## ordered RuGe0.25Si0.75 (space group R3), neutral V(Ru) defect (next to 2 Ge, 6 Ru and 5 Si), vs. pure elements, 32 atoms/cell
PBEsol results
defect formation enthalpy ΔH_f: 1.35 eV

## FeSi-type CoGe, neutral V(Ge) defect, 32-atom supercell, Co-rich conditions
PBE results
defect formation enthalpy ΔH_f: 1.18 eV

## ScGa2AlO6 (space group R3), neutral V(Al) defect, vs. pure elements, 40 atoms/cell
PBEsol results
defect formation enthalpy ΔH_f: 12.09 eV

## Sc2AlN3 (space group Immm), neutral V(N) defect (site 2 of 2), vs. pure elements, 30 atoms/cell
PET-OMat-S (machine-learned potential) results
defect formation enthalpy ΔH_f: 3.51 eV

## La2Y2Lu2O9 (space group P3m1), neutral Lu(La) defect (site 2 of 2), vs. pure elements, 45 atoms/cell
PBE results
defect formation enthalpy ΔH_f: -0.37 eV

## Si (space group I4_1/amd), neutral Si(i) defect, (001) biaxial strain ε = +1%, 32-atom cell, relative to the pure elements
MACE-MPA-0 (machine-learned potential) results
defect formation enthalpy ΔH_f: 2.87 eV

## ordered Zr3Co2Ge0.5Si2.5 (space group Cm), neutral O(i) defect, vs. pure elements, 48 atoms/cell
r2SCAN results
defect formation enthalpy ΔH_f: -4.32 eV

## WSTe (space group P3m1), neutral Te(i) defect, vs. pure elements, 36 atoms/cell
PET-OMAD-S (machine-learned potential) results
remark: doubtful: it includes the strain energy of another functional's geometry
defect formation enthalpy ΔH_f: 2.74 eV

## Hf3ZrN4 (space group Cmmm), neutral Zr vacancy, 32-atom cell, from the pure elements
MACE-MPA-0 (machine-learned potential) results
defect formation enthalpy ΔH_f: 2.09 eV

## Sc2Ta2Al3 (space group Cmmm), neutral Ta(Sc) defect, vs. pure elements, 28 atoms/cell
PET-OMat-S (machine-learned potential) results
defect formation enthalpy ΔH_f: 0.64 eV

## ZnTe (space group P6_3mc), neutral V(Te) defect (site 1 of 3), 36-atom supercell, Te-rich conditions
PBEsol results
defect formation enthalpy ΔH_f: 3.05 eV

## HfGeO4 (space group Cmmm), neutral O(i) defect, vs. pure elements, 24 atoms/cell
MACE-MPA-0 (machine-learned potential) results
defect formation enthalpy ΔH_f: 1.52 eV

## HfTa3WC5 (space group Cm), neutral V(C) defect (site 1 of 5), vs. pure elements, 30 atoms/cell
PBE results
defect formation enthalpy ΔH_f: 0.86 eV

## ordered In0.4Ga0.6N (space group C2), neutral V(N) defect (site 2 of 3), vs. pure elements, 30 atoms/cell
PBE+D3(BJ) results
remark: doubtful: it includes the strain energy of another functional's geometry
defect formation enthalpy ΔH_f: 2.32 eV

## ordered Ge1.5Si1.5N4 (space group P-6), neutral V(Ge) defect, vs. pure elements, 28 atoms/cell
r2SCAN results
defect formation enthalpy ΔH_f: 9.08 eV

## ordered HfVGe0.5Si0.5 (space group P4mm), neutral H(i) defect, vs. pure elements, 24 atoms/cell
r2SCAN results
defect formation enthalpy ΔH_f: -0.34 eV